Simulation summary

* layer-ordered wurtzite GaN with Sc on 41.7% of cation sites, filling one basal plane after the next adjacent one, variable-cell relaxation to zero stress, Ga$_{28}$Sc$_{20}$N$_{48}$ supercell: DFT-PBEsol unit-cell edge length a 3.306 Å, lattice constant c 5.292 Å
* cation-codoped polar orthorhombic ZrO$_{2}$ containing Lu (12.5% of cation sites) and Nb (12.5% of cation sites), σ = 0, single SQS configuration, Zr$_{24}$Lu$_{4}$Nb$_{4}$O$_{64}$: DFT-HSE06 (remark: not checked against measurements) unit-cell edge length a 5.280 Å, cell parameter b 5.059 Å, lattice constant c 5.091 Å